At the DFT (LDA) level, BaLaTi2O6 (Fm-3m) (on the lattice of BaLaFe2O6) shows a near-Fermi-level density of states (DOS, window half-width ≈ 0.2 eV) of 0.216 states/eV per atom. At the DFT-PBEsol level, orthorhombic Ge3SiZr4 (Pmm2) shows a near-Fermi-level density of states (DOS, window half-width ≈ 0.2 eV) of 0.363 states/eV per atom.